Formula  Symmetry  Theory  Remark  Energy of mixing from La3NbO7 and Y3NbO7 in the Cmcm structure [meV/atom]
LaY$_{2}$NbO$_{7}$  Cmcm, #63  GGA-PBEsol  doubtful: the cell and its end members may not have kept one structure  -29.97
LaY$_{5}$Nb$_{2}$O$_{14}$  C2/m, #12  WC  doubtful: it includes the strain energy of another functional's geometry  -17.68